According to PBEsol, CrMn2Si (space group P4/mmm) has a mean atomic volume of 10.6 A^3/atom. At the r2SCAN level, AuGaSe2 (space group P42/m, No. 84) shows an electron band mass of 0.76 m0.